Simulation summary

At the r2SCAN-D4//ωB97X-D3(BJ) level, the gas-phase dissociative electron attachment e⁻ + Hdmamp → dmamp⁻ + H (parent molecule: 1-dimethylamino-2-methyl-2-propanol, dmamp: 1-dimethylamino-2-methyl-2-propoxyl radical) (remark: not checked against measurements) shows a thermochemical threshold energy at 0 K of 2.37 eV. At the HSE level, interstitial H near the interface of Al2O3 on GaN(0001) (0.8 Å into the GaN from interface 2, the N face, (000-1), of GaN against Al2O3, bonded to 1 N at charge +1, bonded to 3 Al at charge -1) (remark: one site in one model; its depth differs with its charge; this method missed its lab check) shows a transition level above valence band of GaN (+1/-1) of 2.93 eV, a transition level below conduction band of GaN (+1/-1) of 0.28 eV, a transition level above valence band of amorphous Al2O3 (+1/-1) of 4.38 eV and a transition level below conduction band of amorphous Al2O3 (+1/-1) of 1.06 eV. According to DD-r2SCAN, an Al–H defect pair (Al_Hf–H_i) in monoclinic hafnium oxide [P21/c, no. 14] (total spin moment of 1 μB in the +1 charge state and 0 μB in the 0 charge state) (remark: the same atoms are lower as another defect; the host also self-traps holes; such values missed their lab check) has a vertical photoionization energy (hole release from charge +1) of 2.30 eV. At the transition-state theory with Eckart tunneling on PBE0-D3(BJ)//ωB97X-D3(BJ) level, the insertion channel of the gas-phase SiH2 + SiH3CH3 reaction leading to CH3SiH2SiH3 (remark: the same calculation in ωB97M-V missed its lab check on rates; in ωB97M-V at 300 °C it's limited by collisions, so only an upper bound; overstated, as the saddle lies below the reactants; may be far slower at low pressure) shows a log10 of the rate constant in cm³ molecule⁻¹ s⁻¹ (100 °C, high-pressure limit) of -9.3, a log10 of the rate constant in cm³ molecule⁻¹ s⁻¹ (200 °C, high-pressure limit) of -9.2, a log10 of the rate constant in cm³ molecule⁻¹ s⁻¹ (300 °C, high-pressure limit) of -9.2 and a log10 of the rate constant in cm³ molecule⁻¹ s⁻¹ (400 °C, high-pressure limit) of -9.2. At the LAK on r2SCAN geometries level, a Ga atom (bonded to 4 O; 2.96 Å from the defect) at an O vacancy holding two H (charge 0; as two H on metals; the missing O was bonded to 1 Ga and 3 Zn; nearest metals Zn at 1.6 Å, Ga at 1.9 Å, Zn at 1.9 Å, Zn at 3.0 Å and Zn at 3.2 Å) in a-GaZnO (Ga:Zn = 1:2) (remark: such values missed their lab check; a learned potential made the glass) shows a quadrupole coupling C_Q of ⁷¹Ga of 18.4 MHz. At the HISS level, the oxygen vacancy after addition of 2 H in the near-interface region of Al2O3 (amorphous) on In2O3(001) (bixbyite) (0.0 Å from interface 1, on the bixbyite In2O3 side) (remark: one site in one model; the passivant doesn't stay bonded at the defect; a nearby site is lower; a lower state of another sort isn't counted; its depth differs with its charge; the same calculation in HSE06 missed its lab check) shows a transition level above valence band of bixbyite In2O3 (+4/+2) of 2.02 eV. At the rev-vdW-DF2 level, AlH(CH3CH(CH3)O) adsorbed on Al-terminated γ-TiAl(110) (remark: this method missed its lab check) shows a formation energy (against Al(s), CH4(g), H2O(g) and H2(g)) of -0.06 eV. At the ωB97M(2) with measured sublimation enthalpies and rev-vdW-DF2's formation energy of the solid level, the net ALD reaction TiBr4(g) + 2 SiH4(g) → TiSi2(s) + 4 HBr(g) + 2 H2(g) (remark: the same calculation in ωB97M-V missed its lab check) shows a reaction enthalpy at 298 K of 2.33 eV. At the LAK on r2SCAN geometries level, the P-4m2 phase of Si3Ge with indium substituted for 2.08% of its silicon atoms (7.5×10²⁰ dopants per cm³) (ordered alloy, periodic array of neutral dopants, site beside 2 Si and 2 Ge, at the undoped r2SCAN lattice, site symmetry mm2, no spin-orbit coupling) (remark: the same calculation in HSE06 missed its lab check; another form is close in energy, and other methods may prefer it) shows an optical effective mass along c (undoped host with as many holes in rigid bands) of 0.359 m_e and an optical effective mass perpendicular to c (undoped host with as many holes in rigid bands) of 0.358 m_e. According to RPBE//r2SCAN+rVV10, the reaction OMe* → O* + CH3* (ligand's decomposition on a metal; following MeOH → OMe* + H) on Ru(0001) clean surface (slab model with a 1.01 nm² lateral cell) has an activation barrier of 1.35 eV and a reverse barrier of 1.97 eV. According to scalar-relativistic r2SCAN, a neutral K atom interacting with a neutral Br atom in vacuum (for the lowest-energy unrestricted determinant found) has an expectation value of S² (0.5 Å apart) of 2.01, an expectation value of S² (0.6 Å apart) of 2.00, an expectation value of S² (0.7 Å apart) of 2.00, an expectation value of S² (0.8 Å apart) of 2.00, an expectation value of S² (0.9 Å apart) of 2.00 and an expectation value of S² (1 Å apart) of 2.00. According to HSE06 on r2SCAN geometries, an O atom (bonded to 3 In and 1 Zn at 2.01 to 2.37 Å) in a-InGaZnO (In:Ga:Zn = 2:1:3) (defect-free, melt-quenched sample 2) (remark: such values missed their lab check; a learned potential made the glass) has a quadrupole coupling C_Q of ¹⁷O of 2.56 MHz. According to DD-RSH-CAM, the K interstitial (K_i) in α-molybdenum trioxide [Pnma, no. 62] (remark: this charge state isn't settled) has a distance from the K atom to its nearest neighbour, O (charge -1) of 2.20 Å. According to r²SCAN, a F–O defect pair (F_i–O_i) in silicon-I (lowest-energy structure taken separately for each charge) has a lowest principal value of the elastic dipole (positive if it expands the crystal) (charge +1, Fermi level at the valence band top) of 6.1 eV, a middle principal value of the elastic dipole (positive if it expands the crystal) (charge +1, Fermi level at the valence band top) of 13.1 eV and a highest principal value of the elastic dipole (positive if it expands the crystal) (charge +1, Fermi level at the valence band top) of 19.3 eV. According to r2SCAN-D4//ωB97X-D3(BJ), the gas-phase dissociative ionization e⁻ + IrCp(CO)(N2) → IrCp(N2) + CO⁺ + 2 e⁻ (remark: not checked against measurements) has a thermochemical threshold energy at 0 K of 16.81 eV. According to scalar-relativistic r2SCAN, a neutral Si atom interacting with a neutral Pd atom in vacuum (for the lowest-energy unrestricted determinant found) has a net number of unpaired spins (0.2 Å apart) of 0.00, a net number of unpaired spins (0.25 Å apart) of 0.00, a net number of unpaired spins (0.3 Å apart) of 0.00, a net number of unpaired spins (0.35 Å apart) of 2, a net number of unpaired spins (0.4 Å apart) of 2 and a net number of unpaired spins (0.45 Å apart) of 2. At the HSE06 on r2SCAN+rVV10 geometries level, Y-doped layered hexagonal Al0.75Sc0.25N (16.7% of cation sites, layers held flat) (lattice-matched in plane to wurtzite (0001), biaxially strained by -2%, one SQS supercell (Al28Sc12Y8N48)) (remark: this method missed its lab check) shows a computed band gap (counting any defect levels) of 2.37 eV. At the optB88-vdW//rev-vdW-DF2 level, adsorbed CHC on the (111) surface of molybdenum (slab area 1.2 × 10⁻¹⁴ cm² per cell) (remark: the surface itself rearranges) shows a mean formation energy per adsorbate (13.3 per nm², against CH4(g) and H2(g)) of 2.90 eV. According to ωB97M-V//r2SCAN+rVV10, the reaction O-H* + Hf(MeCp)2Me2 → O-Hf(MeCp)2Me* + CH4 (Hf(MeCp)2Me2 = dimethylbis(methylcyclopentadienyl)hafnium) at a full inhibitor layer of acetic acid (bound by AcOH + OH* → C2H3O2* + H2O; 3.4 per nm²) on a-SiO2 with an OH site density of 4.1 sites/nm² (1.45 nm² of surface per supercell) (remark: not checked against measurements; one patch of a glass that a learned potential made; the slab has a lower form) has a transition-state energy (relative to the separated reactants) of 0.77 eV, an activation barrier (from the adsorbed state) of 1.76 eV, a shift of the transition-state energy by the inhibitor (inhibited less uninhibited surface, each at its best site) of 1.23 eV and a reaction energy (from the separated reactants to the separated products) of -1.21 eV. According to DD-RSH-CAM, a Ru atom occupying a Si lattice site (RuSi) in sinoite (disilicon dinitride oxide) has a distance from the Ru atom to its nearest neighbour, N (charge -4) of 2.07 Å and a displacement of the Ru atom from the lattice site (charge -4) of 0.69 Å. At the r²SCAN level, B at the Ir(111)‖3C-SiC(111) coincidence interface, SiC being Si-terminated (Γ = 1/0.77 atoms/nm², 4:3 interface supercell, twisted by 30°, SiC lattice strained 1.9% and 1.9%) (remark: this method missed its lab check; an idealized interface, with no sites tried inside the SiC; the conductor would break within itself first) shows a Rice-Wang change in the work of separation per solute atom (negative if embrittling) (solute on the Ir fracture surface) of -0.19 eV and a change in the work of separation per area (solute on the Ir fracture surface) of -0.04 J/m². According to GGA-PBEsol, the band of the symmetric N-C stretch of CH3 bonded to N (mixed with the rock of CH3 bonded to N; 3 modes per cell) at the reacting site after the step N-H* + Hf(NMe2)4 → N-Hf(NMe2)3* + HNMe2 on β-Si3N4(0001) with 6.0 NH2 and 6.0 NH per nm² (1.5 nm² cell) (remark: such values missed their lab check in r2SCAN+rVV10; the product may have lower forms) has a harmonic wavenumber (intensity-weighted mean) of 966 cm-1. According to r2SCAN ΔSCF on r2SCAN+rVV10 geometries, a Sn atom (in C6H18N3Sn; bonded to 3 N, and to 2 O of the surface) of the adsorbed product of the step O-H* + Sn(NMe2)4 → O-Sn(NMe2)3* + HNMe2 on hydroxylated wurtzite ZnO(0001) (5.6 bridging OH/nm²) (adsorbed at an areal density of 0.92/nm²) (remark: not checked against measurements; the slab has an unscreened polarization field; the product may have lower forms) has a core-level Sn 3d5/2 binding-energy shift (relative to Sn bonded to 4 N in gaseous Sn(NMe2)4) of -2.27 eV, an initial-state part of the Sn 3d5/2 shift (relative to Sn bonded to 4 N in gaseous Sn(NMe2)4) of -1.26 eV and a final-state (screening) part of the Sn 3d5/2 shift (relative to Sn bonded to 4 N in gaseous Sn(NMe2)4) of -1.01 eV. According to r²SCAN, an O atom (bonded to 4 In; 2.99 Å from the defect) at interstitial H (charge -1; as H on metal; nearest metals In at 1.8 Å, In at 2.1 Å, In at 2.8 Å, In at 2.8 Å and In at 2.8 Å) in a-InGaZnO (In:Ga:Zn = 10:1:1) (remark: such values missed their lab check; a learned potential made the glass; usually not the lowest form at this charge) has a quadrupole coupling C_Q of ¹⁷O of -2.18 MHz and a field-gradient asymmetry η of 0.80.